According to r2SCAN, an O atom (bonded to 4 In; 3.21 Å from the defect) at interstitial H (charge -1; as a hydroxyl; nearest metals In at 2.6 Å, In at 2.6 Å, Zn at 2.7 Å, In at 2.7 Å and Zn at 2.7 Å) in amorphous In-Zn mixed oxide with a molar In-to-Zn ratio of 1:1 (remark: not checked against measurements; a learned potential made the glass; the structure isn't a minimum in HSE06; it may ionize in a larger cell; metals trap two of the electrons, and in HSE06 such forms are almost never as stable as charge +1; includes a lasting rearrangement of the glass; without the cell's charged background, about 0.2 eV higher per unit of positive charge; with the core hole its sign may differ) has an O 1s BE shift (initial state only) vs. mean O BE of the defect-free film of -0.23 eV and an initial-state ΔBE(O 1s) vs. the same atom without the defect of -0.57 eV.